DFT results

1. ferroelectric NaNO2, uniaxial [001] strain of -0.8%: GLLB-SC calculated min. direct gap 4.692 eV; vs experimental value: unstrained NaNO2 (Imm2): optical gap 3.14 eV (293 K)
2. columbite TiO2: DFT (LDA) calculated min. direct gap 2.685 eV; vs experimental value: TiO2 (anatase, I41/amd): smallest direct gap 3.5 eV